Formula & Symmetry & Method & Result \\
\hline
Ca$_{5}$Cu$_{6}$O$_{12}$ & P2/c, monoclinic & DFT-r2SCAN & E$_{f}$ -1.8 eV per atom \\
Cu2MgSnS4 & I-42m & DFT-r2SCAN & mean atomic volume 21 Å³/atom \\